Computed values

crystal & case & theory & remark & result \\
\hline
gaseous Al(iPr)2⁻ & singlet, anion of: diisopropylaluminium & ωB97X-D3(BJ) & - & Al–C interatomic distance (central atom to ligand) 2.076 Å; C-Al-C bond angle 97 degrees \\
gas-phase reaction Al(CH3)3 + SiF(OSiH3)3 → Al(CH3)2F + Si(CH3)(OSiH3)3 & second reactant: a molecular model of a fluoride; surface modeled: silica & ωB97X-D3(BJ) & - & internuclear separation of the reacting Al–C bond in the first reactant 1.96 Å; Mayer bond order of the reacting Al-C bond in the first reactant 1.05; atomic charge of Al in the first reactant from Hirshfeld population analysis 0.59 e; internuclear distance of the reacting Si–F bond in the second reactant 1.58 Å; Mayer bond order in reactant 2 of the Si–F bond involved in the reaction 1.22; Hirshfeld charge of the reacting Si atom in the second reactant 0.63 e \\
intermediate of the gas-phase ligand exchange Rh(CH2CHCHCH2)Cp + AlCl3 → Rh(CH2CHCHCH2)Cl + AlCpCl2 & singlet, with both the old and the new bonds & ωB97X-D3(BJ) & - & separation of the aluminum and carbon atoms between which the reaction forms a bond 2.04 Å; Mayer bond order of the Al–C bond formed in the reaction 0.90 \\
the reactant complex of the gas-phase reaction Al(CH3)3 + Si(OH)(OSiH3)3 → Al(CH3)2(OH) + Si(CH3)(OSiH3)3 & singlet; second reactant: a molecular model of a lone silanol; surface modeled: silica & ωB97X-D3(BJ) & - & Al-C bond length (bond that breaks during the reaction) 1.97 Å; aluminum-carbon bond order from Mayer analysis for the bond that the reaction breaks 1.01; Si-O bond length (bond that breaks during the reaction) 1.67 Å; silicon-oxygen bond order from Mayer analysis for the bond that the reaction breaks 1.08; separation of the aluminum and oxygen atoms between which the reaction forms a bond 2.02 Å; Mayer bond order of the Al–O bond formed in the reaction 0.40 \\
gas-phase ligand exchange AlH(CH3)2 + AlH3 → AlH2(CH3) + AlH2(CH3) & - & ωB97X-D3(BJ) & - & internuclear separation of the reacting Al–C bond in the first reactant 1.95 Å; Mayer bond order of the reacting Al-C bond in the first reactant 1.06; atomic charge of Al in the first reactant from Hirshfeld population analysis 0.55 e; internuclear distance of the reacting Al–H bond in the second reactant 1.59 Å; Mayer bond order in reactant 2 of the Al–H bond involved in the reaction 0.95; charge on the aluminum centre in the second reactant by Hirshfeld partitioning 0.49 e \\
gaseous AlMe3 & - & PBE0-D3(BJ) & - & Al-C bond length (central atom to ligand) 1.957 Å; intrinsic atomic orbital charge on the central Al 1.19 e; Bader charge of the central Al atom 2.30 e \\
reaction intermediate of Co(CH2CHCH2)(CO)3 + AlCl3 → CoCl(CO)3 + Al(CH2CHCH2)Cl2 (ligand exchange, gas phase) & singlet, with both the old and the new bonds & ωB97X-D3(BJ) & - & separation of the aluminum and carbon atoms between which the reaction forms a bond 2.04 Å; Mayer bond order of the Al–C bond formed in the reaction 0.86 \\
gaseous Al(CH3CH(CH2)CH3)3 & - & PBE0-D3(BJ) & - & Al-C bond length (central atom to ligand) 1.969 Å; IAO charge on the central Al 1.08 e; Bader charge on the central Al 2.28 e \\
gaseous AlMe2(OAc) & name: (acetato)dimethylaluminium & ωB97X-D3(BJ) & - & Al–C interatomic distance (central atom to ligand) 1.946 Å; Al–O interatomic distance (central atom to ligand) 1.923 Å; C-Al-C bond angle 125 degrees; angle C-Al-O 112 degrees; O-Al-O bond angle 69 degrees \\
gaseous AlMe(OAc) & name: (acetato)(methyl)aluminium & ωB97X-D3(BJ) & - & Al–C interatomic distance (central atom to ligand) 1.962 Å; Al–O interatomic distance (central atom to ligand) 1.933 Å; angle C-Al-O 111 degrees; O-Al-O bond angle 68 degrees \\
gaseous AlMe(OH)⁺ & singlet, cation of: hydroxo(methyl)aluminium & ωB97X-D3(BJ) & - & Al–C distance 1.903 Å; Al–O distance 1.602 Å; angle C-Al-O 180 degrees \\
Rh(CH2CHCH2)3 + AlH(CH3)2 → RhH(CH2CHCH2)2 + Al(CH2CHCH2)(CH3)2 ligand-exchange transition state in the gas phase & singlet path, step 2 of 2 & ωB97X-D3(BJ) & - & separation of the aluminum and carbon atoms between which the reaction forms a bond 2.03 Å; Mayer bond order of the Al–C bond formed in the reaction 1.07 \\
the reactant complex of the gas-phase protolysis Al(CH3)3 + HCOOH → Al(HCOO)(CH3)2 + CH4 & singlet & ωB97X-D3(BJ) & - & Al-C bond length (bond that breaks during the reaction) 2.01 Å; aluminum-carbon bond order from Mayer analysis for the bond that the reaction breaks 0.90; H-O bond length (bond that breaks during the reaction) 1.00 Å; hydrogen-oxygen bond order from Mayer analysis for the bond that the reaction breaks 0.86; separation of the aluminum and oxygen atoms between which the reaction forms a bond 2.00 Å; Mayer bond order of the Al–O bond formed in the reaction 0.45 \\
the gas-phase ligand exchange Al(CH3CH(CH3)O)(CH3)2 + Zn(C2H5)2 → Al(CH3CH(CH3)O)(C2H5)(CH3) + Zn(C2H5)(CH3) & - & ωB97X-D3(BJ) & - & r(Al–C) for the bond formed in the first product 1.95 Å; Mayer bond index for the Al-C bond formed in the first product 1.04; Hirshfeld partial charge on the Al atom of the first product 0.60 e; Zn–C internuclear separation for the new bond in the second-listed product 1.94 Å; Zn–C Mayer bond order in the second product (new bond) 1.01; Zn Hirshfeld charge (product 2) 0.48 e \\
gas-phase reaction Al(CH3)3 + SiH3OH → Al(OSiH3)(CH3)2 + CH4 & second reactant: a molecular model of a lone silanol, in its smallest model; surface modeled: silica & ωB97X-D3(BJ) & - & internuclear separation of the reacting Al–C bond in the first reactant 1.96 Å; Mayer bond order of the reacting Al-C bond in the first reactant 1.05; atomic charge of Al in the first reactant from Hirshfeld population analysis 0.59 e; internuclear distance of the reacting H–O bond in the second reactant 0.96 Å; Mayer bond order in reactant 2 of the H–O bond involved in the reaction 0.94 \\
gaseous [AlMe2Cl]2 & - & PBE0-D3(BJ) & - & Al-C bond length (central atom to ligand) 1.941 Å; Al-Cl bond length (central atom to ligand) 2.314 Å; intrinsic atomic orbital charge on the central Al 1.04 e; Bader charge of the central Al atom 2.34 e; intramolecular distance between the two central atoms 3.250 Å \\
gas-phase reaction Al(CH3)3 + Si(NH2)4 → Al(CH3)2(NH2) + Si(CH3)(NH2)3 & second reactant: a molecular model of an amino group; surface modeled: silicon nitride & ωB97X-D3(BJ) & - & internuclear separation of the reacting Al–C bond in the first reactant 1.96 Å; Mayer bond order of the reacting Al-C bond in the first reactant 1.05; atomic charge of Al in the first reactant from Hirshfeld population analysis 0.59 e; internuclear distance of the reacting Si–N bond in the second reactant 1.72 Å; Mayer bond order in reactant 2 of the Si–N bond involved in the reaction 1.18; charge on the silicon centre in the second reactant by Hirshfeld partitioning 0.46 e \\
gaseous Al(CH3CH(CH2)CH3)2(acac) & acac: acetylacetonate & PBE0-D3(BJ) & - & Al-C bond length (central atom to ligand) 1.967 Å; Al-O bond length (central atom to ligand) 1.847 Å; IAO charge on the central Al 1.18 e; Bader charge on the central Al 2.42 e \\
an intermediate of the gas-phase ligand exchange Ni(CH2CHCH2)2 + AlH3 → NiH(CH2CHCH2) + AlH2(CH2CHCH2) & singlet, with both the old and the new bonds & ωB97X-D3(BJ) & - & separation of the aluminum and carbon atoms between which the reaction forms a bond 2.03 Å; Mayer bond order of the Al–C bond formed in the reaction 0.87 \\
reactant complex of the gas-phase reaction Al(CH3CH(CH3)O)(CH3)2 + cyclo[OSiH2OSiH2OSiH2] → Al(OSiH2OSiH2OSiH2CH3)(CH3CH(CH3)O)(CH3) & singlet; second reactant: a molecular model of a siloxane ring of three Si; surface modeled: silica & ωB97X-D3(BJ) & - & Al-C bond length (bond that breaks during the reaction) 1.95 Å; aluminum-carbon bond order from Mayer analysis for the bond that the reaction breaks 1.15; Si-O bond length (bond that breaks during the reaction) 1.68 Å; silicon-oxygen bond order from Mayer analysis for the bond that the reaction breaks 0.96; separation of the aluminum and oxygen atoms between which the reaction forms a bond 1.89 Å; Mayer bond order of the Al–O bond formed in the reaction 0.55 \\
an intermediate of the gas-phase ligand exchange Ru(dmpd)2 + Al(CH3)3 → Ru(dmpd)(CH3) + Al(dmpd)(CH3)2 & singlet, with both the old and the new bonds; dmpd: 2,4-dimethylpentadienyl & ωB97X-D3(BJ) & - & separation of the aluminum and carbon atoms between which the reaction forms a bond 2.20 Å; Mayer bond order of the Al–C bond formed in the reaction 0.46 \\
prereaction complex for Al(CH3)3(g) + SiF(OSiH3)3(g) → Al(CH3)2F(g) + Si(CH3)(OSiH3)3(g) & singlet; second reactant: a molecular model of a fluoride; surface modeled: silica & ωB97X-D3(BJ) & - & Al-C bond length (bond that breaks during the reaction) 1.97 Å; aluminum-carbon bond order from Mayer analysis for the bond that the reaction breaks 1.03; Si-F bond length (bond that breaks during the reaction) 1.58 Å; silicon-fluorine bond order from Mayer analysis for the bond that the reaction breaks 1.23; separation of the aluminum and fluorine atoms between which the reaction forms a bond 3.58 Å; Mayer bond order of the Al–F bond formed in the reaction 0.00 \\
gaseous AlMe(NEt2)⁻ & singlet, anion of: (diethylamido)(methyl)aluminium & ωB97X-D3(BJ) & - & Al–C interatomic distance (central atom to ligand) 2.054 Å; Al–N distance 1.876 Å; angle C-Al-N 100 degrees \\
gaseous Al(CH3)ClI & - & PBE0-D3(BJ) & - & Al-C bond length (central atom to ligand) 1.93 Å; Al-Cl bond length (central atom to ligand) 2.093 Å; Al-I bond length (central atom to ligand) 2.465 Å; IAO charge on the central Al 0.91 e; Bader charge on the central Al 2.28 e \\
Ni(CH2CHCH2)2 + AlCl3 → Ni(CH2CHCH2)Cl + Al(CH2CHCH2)Cl2 ligand-exchange transition state in the gas phase & singlet path, step 1 of 2 & ωB97X-D3(BJ) & - & separation of the aluminum and carbon atoms between which the reaction forms a bond 2.14 Å; Mayer bond order of the Al–C bond formed in the reaction 0.60 \\
gaseous AlMe2(OiPr) & name: isopropoxodimethylaluminium (DMAI) & ωB97X-D3(BJ) & - & Al–C interatomic distance (central atom to ligand) 1.944 Å; Al–O distance 1.702 Å; C-Al-C bond angle 125 degrees; smallest angle subtended at aluminum by its carbon and oxygen neighbours 117 degrees; largest C–Al–O bond angle 118 degrees \\
Co(CH2CHCH2)(CO)3 + AlCl3 → CoCl(CO)3 + Al(CH2CHCH2)Cl2 ligand-exchange transition state in the gas phase & singlet path, step 1 of 2 & ωB97X-V & - & separation of the aluminum and carbon atoms between which the reaction forms a bond 2.11 Å; Mayer bond order of the Al–C bond formed in the reaction 0.68 \\
the transition state of the gas-phase ligand exchange Ni(CH2CHCH2)Cp + AlH(CH3)2 → NiHCp + Al(CH2CHCH2)(CH3)2 & singlet path, step 1 of 2 & ωB97X-D3(BJ) & spin-contaminated & separation of the aluminum and carbon atoms between which the reaction forms a bond 2.43 Å; Mayer bond order of the Al–C bond formed in the reaction 0.31 \\
gaseous Al(C2H5)Cl2 & - & PBE0-D3(BJ) & - & Al-C bond length (central atom to ligand) 1.937 Å; Al-Cl bond length (central atom to ligand) 2.091 Å; IAO charge on the central Al 1.06 e; Bader charge on the central Al 2.33 e \\
product complex of the gas-phase ligand exchange Pt(CH3)2(cod) + AlCl3 → Pt(CH3)(cod)Cl + Al(CH3)Cl2 & singlet; cod: 1,5-cyclooctadiene & ωB97X-D3(BJ) & - & separation of the aluminum and carbon atoms between which the reaction forms a bond 1.94 Å; Mayer bond order of the Al–C bond formed in the reaction 1.11 \\
an intermediate of the gas-phase ligand exchange Rh(CH2CHCH2)(CO)2 + Al(CH3)3 → Rh(CH3)(CO)2 + Al(CH2CHCH2)(CH3)2 & singlet, with both the old and the new bonds & ωB97X-D3(BJ) & - & separation of the aluminum and carbon atoms between which the reaction forms a bond 2.07 Å; Mayer bond order of the Al–C bond formed in the reaction 0.84 \\
gaseous AlMe(NCO)⁺ & singlet, cation of: (isocyanato)(methyl)aluminium & ωB97X-D3(BJ) & - & Al–C interatomic distance (central atom to ligand) 1.901 Å; Al–N distance 1.686 Å; angle C-Al-N 180 degrees \\